Formula & Symmetry & System & Functional & Remark & Result \\
\hline
clean GaAs(110) & - & O atom (bonded to Ga and As of the surface; accepting an H bond from O) of reacted H2O2 (split into H2O (on Ga) and O (on As and Ga)), 0.74 nm⁻² coverage & HSE06 ΔSCF on r2SCAN+rVV10 geometries & its lab check passed, but had no case like this; other products may be lower & binding energy E_b of the oxygen 1s level with respect to the vacuum level of the surface without adsorbates (calibrated to one measured line) 535.08 eV \\
ordered In₀.₇₅Al₀.₂₅As & P4̄3m & rhenium replacing indium (Re_In), ordered alloy & DD-RSH-CAM & - & zero-phonon line for electron capture in charge state +1 0.59 eV; reorganization energy for electron capture by the q = +1 defect 0.09 eV; free-to-bound emission peak (radiative electron capture, initial q = +1) 0.50 eV; FWHM at room temperature of the luminescence from electron capture by a centre of charge +1 0.16 eV \\
clean m-HfO₂(001) & - & surface Hf atom (bonded to 6 O, and to F of the adsorbate; 1.0 Å below the adsorbate-free surface's top heavy atom; one of 2 alike) beside intact adsorbed MoF6, 0.95 nm⁻² coverage & r2SCAN on r2SCAN+rVV10 geometries & the surface is metastable, as it has a lower form; partly dissociated, with a bond stretched by over 18%; at best metastable, as a reacted form is lower; a bond of the surface opens & Bader atomic charge q(Hf) in the electronic ground state 2.63 e; Bader charge on Hf in the core-hole state, including the charge of the hole 2.77 e; range of initial-state Hf 4f7/2 core-level shifts among like atoms (max − min) 0.26 eV \\
reaction SiH3CH3* → SiH2CH3* + H* on Si-terminated CoSi2(111) precovered with 2.7 Me-amd per nm² & - & 1.49 nm² cell, Me-amd: N,N'-dimethylacetamidinate & harmonic transition-state theory on r2SCAN+rVV10//rev-vdW-DF2 & the same calculation in rev-vdW-DF2 missed its lab check on clean surfaces' barriers; an adsorbed state may be short-lived; the layer rearranges into a lower form than its reference; the layer has a lower arrangement that the search missed; counts from the reactant's rearranged layer; the top may be too high, as its layer is in a higher form than the reactant's & log10 of the reverse rate coefficient in s⁻¹ per surface site at 300 °C, for unit coverages of the reacting species -0.6 \\
CHF₃/Si₀.₅Ge₀.₅(100)-p(2×2), bare surface, buckled dimers & - & undissociated, 0.82 molecules/nm² & r2SCAN+rVV10 & this method missed its lab check; one random arrangement of the alloy & E_ads (negative for stable adsorption) -0.27 eV \\
α-cristobalite SiO2(101) with 4.9 single silanols per nm² & - & Sb atom (in HIOSb; bonded to O and I, and to O of the surface) of the adsorbed product of the step O-SbI2* + H2O → O-SbI(OH)* + HI (earlier: SbI3 binds at O-H and loses I as HI), coverage 0.61 per nm² & HSE06 ΔSCF on r2SCAN+rVV10 geometries & its lab check passed, but had no case like this; its calibration, in a metal, may not carry over; the product may have lower forms; less sure, as electrons probably drifted into a level that the hole pulls down & binding energy E_b of the antimony 3d5/2 level with respect to the vacuum level of the surface without adsorbates (calibrated to one measured line) 536.95 eV \\
aqueous Zr–N bond cleavage by HF and H₃O⁺ in the ZrF₃-NHZr(OH)₃ cluster model of an oxidized zirconium nitride surface & - & 3 more waters included explicitly, 1 mol dm⁻³ etchant with its components already associated, metal first takes up the new ligand & r2SCAN-D4/SMD//B3LYP-D4 & this method missed its lab check; the metal has fewer neighbors than in many solids, so may react far more easily than its film; the metal may hold too few waters; ωB97M-V's barriers on metals are below measured ones; forms with a further bridge, which can be much lower, were left out & maximum Gibbs energy rise from the reactants or any minimum to a later transition state at 25 °C 46.2 kJ mol⁻¹; log10 of the pseudo-first-order Eyring rate constant per bond in s⁻¹ at 25 °C and 1 mol/L preassociated etchant 4.7 \\
polar orthorhombic (Pca21) ZrO2 with Si on 3.12% of the cation sites and Sn on 3.12% of the cation sites & - & stress-free, one quasi-random Zr30SiSnO64 cell & DFT-HSE06 & not checked against measurements & unit-cell edge length a 5.302 Å; b-axis lattice constant 5.043 Å; cell parameter c 5.072 Å \\